Calculated properties

compound, space group, case, method, remark, longitudinal wave velocity of the polycrystalline aggregate [km/s], polycrystalline transverse sound velocity [km/s], Debye temperature derived from elastic moduli [K]
Sc3AlSi, Pm-3m, -, r²SCAN, -, 6.949, 4.176, 473.1
Tl3Pr, Pm-3m, -, PET-OMat-S (machine-learned potential), not the ground state, 2.381, 1.130, 123.4
CsCl-type RhMg, Pm-3m, -, MACE-MPA-0 (machine-learned potential), -, 5.165, 2.888, 384.8
TiWV2, Fm-3m, -, PET-OMat-S (machine-learned potential), -, 4.821, 1.879, 257.9
L12 PtPd3, Pm-3m, -, PET-OMAD-S (machine-learned potential), -, 4.442, 1.867, 257.1
InAgK2Br6, Fm-3m, -, PBEsol, doubtful, 3.192, 1.527, 160.7
CaAgZn2, Fm-3m, -, MACE-MPA-0 (machine-learned potential), -, 2.935, 0.963, 120.5
vacancy-ordered double perovskite SnRb2Br6, Fm-3m, at the lattice parameters of K2SnBr6, PET-OMat-S+D3(BJ) (machine-learned potential), -, 2.507, 1.338, 139.1